Simulation summary

harmonic transition-state theory on rev-vdW-DF2 predicts that SiH2CH3(a) → SiHCH3(a) + H(a) on the Si-terminated (110) face of Mo3Si (remark: this method missed its lab check on barriers) has a log10 of the rate constant of the forward reaction in s⁻¹ at 200 °C of 11.7, a log10 of the rate constant of the forward reaction in s⁻¹ at 300 °C of 12.0 and a log10 of the rate constant of the forward reaction in s⁻¹ at 400 °C of 12.2.

transition-state theory on PBEsol predicts that an individual ruthenium adatom on a two-monolayer pseudomorphic iridium film on Rh(111) (remark: not checked against measurements; functionals disagree on its spin; the added element's arrangement is assumed) has an adatom hop rate per path along the easy diffusion direction at 25 °C of 3e+07 s⁻¹, an adatom hop rate per path along the easy diffusion direction at 100 °C of 2.9e+08 s⁻¹, an adatom hop rate per path along the easy diffusion direction at 250 °C of 4e+09 s⁻¹ and an adatom hop rate per path along the easy diffusion direction at 400 °C of 1.7e+10 s⁻¹.

r2SCAN-D4//ωB97X-D3(BJ) gives the gas-phase dissociative electron attachment e⁻ + SiO → Si⁻ + O (remark: not checked against measurements) a thermochemical onset at 0 K of 6.52 eV.

r2SCAN molecular dynamics gives the recoil ejection of Ga(OH) from the surface of rearranged form of amorphous InGaZnO4 with OH (one run with Ga(OH) recoiling as a unit at an initial 16.61 eV along the outward normal, bound to the surface by 3 Ga–O bonds, its Ga starting 2.48 Å below the uppermost atom, 1.16 nm² supercell at 0 K) (remark: may be off, as the trajectory didn't conserve energy well; a learned potential made the glass) an attractive force drawing Ga(OH) back to the surface after 82.23 fs of 2.46 eV/Å, an attractive force drawing Ga(OH) back to the surface after 100.23 fs of 0.68 eV/Å, an attractive force drawing Ga(OH) back to the surface after 121.23 fs of 1.95 eV/Å, an attractive force drawing Ga(OH) back to the surface after 143.43 fs of 0.29 eV/Å, an attractive force drawing Ga(OH) back to the surface after 172.35 fs of 1.12 eV/Å and an attractive force drawing Ga(OH) back to the surface after 205.35 fs of 2.35 eV/Å.

CCSD(T)//ωB97X-D3(BJ) predicts that the gas-phase dissociative electron attachment e⁻ + AsHEt → AsEt + H⁻ (remark: not checked against measurements) has a thermochemical onset at 0 K of 2.16 eV.

r2SCAN + Boltzmann transport gives LiBi (space group P4/mmm) (remark: this method missed its lab check) an a-axis phonon-limited resistivity at 295 K of 9.65 micro-ohm cm, an electron-phonon resistivity at 295 K along [001] of 24.6 micro-ohm cm and a phonon-limited electrical resistivity at 295 K, averaged over directions of 12.1 micro-ohm cm.

transition-state theory on PBEsol with r2SCAN+rVV10's prefactor predicts that a single Mo adatom at a close-packed step on Mo(110) with 50% Ge in the edge row, at every other site (remark: the same calculation in r2SCAN+rVV10 missed its lab check on barriers; the adatom is metastable, as it's lower once it enters or rearranges the surface; the added element's arrangement is assumed; the prefactor is assumed, and may be tenfold off) has an exchange rate per path for step descent at 25 °C of 2.3e+06 s⁻¹, an exchange rate per path for step descent at 100 °C of 3.6e+07 s⁻¹, an exchange rate per path for step descent at 250 °C of 8.4e+08 s⁻¹ and an exchange rate per path for step descent at 400 °C of 4.8e+09 s⁻¹.

detailed balance with unit sticking on r2SCAN+rVV10//rev-vdW-DF2 predicts that CH2NH/W(110) (remark: the same calculation in rev-vdW-DF2 missed its lab check on binding energies) has a log10 k_des (s⁻¹) at 200 °C of -15.9, a log10 k_des (s⁻¹) at 300 °C of -10.0 and a log10 k_des (s⁻¹) at 400 °C of -5.9.